DFT results

| Formula | Space group | System | Theory | Result |
|---|---|---|---|---|
| potassium chlorostannate (K2SnCl6) | Fm-3m, no. 225 | +2.4% [110] uniaxial strain, lateral dimensions fixed | DFT-LDA | mean nearest-neighbor separation 2.637 Å; shortest bond length from Cl to its first coordination sphere 2.416 Å; distance from chlorine to the furthest atom in its first coordination sphere 2.421 Å |
| Ba2TiSnO6 | P4/mmm, no. 123 | -3% (110) biaxial strain, out-of-plane dimension fixed | DFT-LDA | mean nearest-neighbor separation 2.106 Å; shortest bond length from Ti to its first coordination sphere 1.879 Å; distance from titanium to the furthest atom in its first coordination sphere 1.987 Å |